First-principles data

crystal	symmetry	system	theory	remark	result
SnK2SeTe	P21/m	-	DFT (r2SCAN)	-	harmonic mean of the directional hole effective masses 0.453 m0; highest Γ-point phonon frequency of the simulation cell 221.0 cm⁻¹
SiN2	Pa-3	+1% uniaxial strain along [110]	DFT (r2SCAN)	-	E_strain 1.868 meV per atom; tension-positive uniaxial stress 8.131 GPa
zinc orthosilicate-III	-	+1% biaxial strain in the (010) plane, other dimensions held	DFT-PBEsol	without LO-TO splitting	maximum zone-center phonon frequency (no LO-TO splitting) 989 cm⁻¹
SnPd5	C2/m	-	DFT (r2SCAN)	-	shortest bond length from Pd to its first coordination sphere 2.769 angstrom; maximum first-shell bond length around palladium 2.853 angstrom
NaKGe2H6	Pm	-	PBEsol+D3(BJ)	-	harmonic mean of the directional hole effective masses 0.952 m0
ZnPb3S2Se2	R3m	-	PET-OMat-S (machine-learned potential)	-	volume 26.4 Å³ per atom
Nb3MoC2N2	P3m1	-	optB86b-vdW	-	density of states within about 0.2 eV of the Fermi energy 0.313 states/eV per atom
CuRhHfSi2	I-4m2	-	TM	-	density of states within about 0.2 eV of the Fermi energy 0.406 states/eV per atom
Al4As3Bi	P-43m	on the lattice of Ga4As3Bi	LAK	-	calculated VBM–CBM gap 0.97 eV
CaC2N2S2	C2/c	-	hybrid DFT (HSE06)	-	nearest-neighbor distance averaged over S atoms 1.621 angstrom
HfZrAl4	F-43m	-	hybrid DFT (HSE06)	-	calculated VBM–CBM gap 0.00 eV
Bi2TiZr3As2	P3m1	on the lattice of Zr3TiBi2P2	r2SCAN+SOC	-	density of states within about 0.2 eV of the Fermi energy 0.274 states/eV per atom
Cu2LaSrAs2	P-3m1	-	DFT (r2SCAN)	-	volume 21.9 Å³ per atom
AlGaSb2S6	R3m	-	DFT (LDA)	-	E_form -0.59 eV per atom
VMg2I6	P-31m	-	DSH	-	net spin moment 0.33 μB/atom
Sr2CaSb2	P-3m1	-	vdW-DF3-opt1	-	lowest optical-branch frequency at the BZ center (negative for an imaginary mode) 70.31 cm⁻¹